Q: What does r2SCAN meta-GGA give for Co2Ba2Ge2C in P-1?
A: The shear modulus is 27.9 GPa, the Young's modulus is 71.5 GPa, the Poisson ratio is 0.28, the density is 6.02 g/cm³, the hydrostatic bulk modulus is 50.5 GPa and the universal anisotropy index is 1.1.

Q: What does r2SCAN meta-GGA give for IrCa2N2 in I4/mmm?
A: The absorption of a small sphere in water (400 to 700 nm) is 19 μm²/μm³ and the absorption of a small sphere in water (700 to 1350 nm) is 8.1 μm²/μm³.